First-principles data

According to PET-OMat-S (machine-learned potential), the (001) surface of MnNi2 [I41/amd] (10.8 Å film) has a surface energy per unit area of 2.07 J m⁻².
At the HISS level, the (10-10) surface of CaPb2Te3 [P-3m1] (11.8 Å film) shows an IP of 5.46 eV.
At the LDA level, the (010) surface of CrPdAs [Pnma] (7.5 Å film) shows a density of states N(E) averaged over approximately EF ± 0.2 eV of 0.555 states/eV per atom, a spin polarization near the Fermi level of 45.34 % and a largest local spin magnetic moment μ_spin of 3.217 μ_B.
According to r2SCAN+D3(BJ), ordered In0.8Ga0.2P [I-4m2] has an average volume per atom of 24.3 Å³/atom.
According to r²SCAN, the (0 1 0) surface of InGa2As2Sb [Cm] (6.3 Å film) has an electron affinity χ of 4.56 eV.
According to WC, Ti4CoPd [P4/mmm] (remark: doubtful: it includes the strain energy of another functional's geometry) has a formation energy of -0.38 eV atom⁻¹.
At the GGA-PBEsol level, Fe3Al2B2 [Cmmm] shows a formation energy of -0.44 eV atom⁻¹.
At the r²SCAN level, HfNbTi2O8 [Cmmm] shows a formation energy of -3.27 eV atom⁻¹.
According to r²SCAN, B2 ScAg [Pm-3m] has a density of states N(E) averaged over approximately EF ± 0.2 eV of 0.709 states/eV per atom and a Fermi velocity averaged over the Fermi surface of 5.266 10⁵ m/s.
At the r²SCAN level, Al substituting for Pb (8-fold site) in Cs3RbCd2Pb2 [Pm] (1 in 8) shows a net μ_spin per cell of 1 μ_B and a largest local spin magnetic moment μ_spin of 0.156 μ_B.
According to r2SCAN+SOC, the (110) surface of CuBiSF2 [Cmcm] (3.7 Å film) has an electron affinity χ of 3.53 eV.
At the HSE06 level, a Ca-for-Nb substitution in niobium(V) oxide (Nb2O5) [C2/m] (1 in 8) shows a calculated widest DOS gap near the Fermi level EF of 2.923 eV, a calculated gap between the highest occupied and lowest unoccupied levels of 2.923 eV, a net μ_spin per cell of 1 μ_B and a largest local spin magnetic moment μ_spin of 0.562 μ_B. In the lab, undoped Nb2O5 (phase not stated) shows a band gap of 3.49 eV.
At the LDA level, the (10-10) surface of YCu3Ga2 [P63/mmc] (3.5 Å film) shows a density of states N(E) averaged over approximately EF ± 0.2 eV of 0.548 states/eV per atom.
At the r2SCAN+D3(BJ)-ATM level, the (1 0 1) surface of Sc3Ir2Zn [P4/mmm] (12.1 Å film) shows a surface energy per unit area of 2.38 J m⁻².
At the r²SCAN level, the (11-20) surface of SrAg2Te2 [P-3m1] (9.3 Å film) shows an IP of 4.61 eV.
At the r²SCAN level, the (1 1 0) surface of TaCu [P4/nmm] (7.9 Å film) shows an E_vac − EF of 4.41 eV.